Calculated properties

Hg3Zn3Se4Te2 [P3m1], +2% equibiaxial strain in (0001) / DFT (r2SCAN) / E(ε) − E(0) 5.850 meV atom⁻¹ / average in-plane stress (σxx + σyy)/2 (tensile > 0) 1.687 GPa